Computed values

With PBE, we obtain for La2Al3Ru (R-3m) an enthalpy of formation of -0.47 eV/atom.

With PBEsol, we obtain for a free-standing 2D crystal of BiMnSbTe4 an E_vac − E_VBM of 4.48 eV.

Calculations on neutral H in an interstitial position (H_i) in wurtzite gallium(III) nitride (+1% biaxial (0001) strain, 36-atom supercell, N-rich conditions) with r2SCAN+D3(BJ) (remark: doubtful: it includes the strain energy of another functional's geometry) yield a defect formation energy of 3.30 eV.

With PBEsol, we obtain for In2AlP2Sb (P3m1) an a of 4.198 Å and a cell length c of 10.38 Å.

Calculations on C3Hf4N (Pm-3m) with revPBE yield a mean density of states in a window of roughly ±0.4 eV centred on EF of 0.177 states/eV per atom.

With revPBE, we obtain for LiScSn (F-43m) a mean density of states in a window of roughly ±0.4 eV centred on EF of 0.229 states/eV per atom.

With LDA, we obtain for 1T-HfS2 (P-3m1) a CBM effective mass of 0.53 mₑ.

Calculations on the (11-20) face of silver gallate (AgGaO2) (P3m1) (9.4 Å thick) with PBEsol yield a γ_surf of 0.15 J/m2.

With r2SCAN+rVV10+SOC, we obtain for a sheet of Ge2SSe (P21/m) (1 layer) (remark: doubtful: it includes the strain energy of another functional's geometry) an enthalpy of formation of -0.12 eV/atom.

With PBE, we obtain for Fe2P-type GePt2 a mean density of states in a window of roughly ±0.4 eV centred on EF of 0.240 states/eV per atom.

With PBEsol, we obtain for the (100) surface of HfWO4 (Cmmm) (6.8 Å film) a workfunction of 4.47 eV.

With WC, we obtain for a free-standing 2D crystal of MoTe6W2 (remark: doubtful: it includes the strain energy of another functional's geometry) an E_mix (reference: MoTe2 and WTe2 sheets of the same type) of -1.045 meV atom⁻¹.

Calculations on SnGe3 (R3m) with PBEsol yield a V/N of 25.8 Å3/atom.

With PET-MAD-S 1.6 (machine-learned potential), we obtain for N2NbTi (P3m1) an enthalpy of formation of -1.29 eV/atom.

With GFN1-xTB (tight binding), we obtain for C3Si (Fmm2) a calculated Eg of 1.75 eV.

Calculations on a free-standing 2D crystal of antimony tritelluride (Sb2Te3) (R-3m) (2 ML) with LDA yield a directionally averaged hole effective mass (harmonic mean) of 0.117 mₑ.

With optB88-vdW, we obtain for S substituting for B (SB) in AlB2-type molybdenum diboride (1-in-16 replacement) (remark: doubtful: it includes the strain energy of another functional's geometry) a ΔE_sub of 2.76 eV.

Calculations on O substituting for N (O_N) (site 2 of 6) in HfN6Ti4V (P3m1) (O doping level: 16.7%) with r2SCAN yield an a of 3.038 Å, a cell length c of 14.78 Å, a mean distance between the dopant and its 6 nearest neighbours of 2.220 Å and a relative change in mean atomic volume of 1.198 %.

Calculations on ReS3SeW (P3m1) with LDA (remark: doubtful: the average over energy may be far from the value at the Fermi level itself, and can even change the other way) yield a mean density of states in a window of roughly ±0.4 eV centred on EF of 0.472 states/eV per atom.

With r2SCAN, we obtain for a (0001) surface slab of elemental silver (Ag) (~10 Å thick, outermost Ag replaced by Al) a calculated Eg of 0.00 eV.

Calculations on Ga3AlAs2Bi2 (Pm) with PET-OMat-S (machine-learned potential) yield an enthalpy of formation of -0.10 eV/atom.

Calculations on a free-standing 2D crystal of arsenic mononitride (AsN) (Cmc2_1) (number of layers: 1) with rev-vdW-DF2 yield an EA of 3.41 eV.

Calculations on As substituting for Ge (AsGe) in ordered Si1.5Ge0.5C (I-4m2) (1-in-5 replacement) with PBEsol+D3(BJ) yield a mean density of states in a window of roughly ±0.4 eV centred on EF of 0.150 states/eV per atom.

With PBE, we obtain for Cu2GaSr (R-3m) a mean density of states in a window of roughly ±0.2 eV centred on EF of 0.489 states/eV per atom and a Fermi velocity averaged over the Fermi surface of 6.142 10⁵ m/s.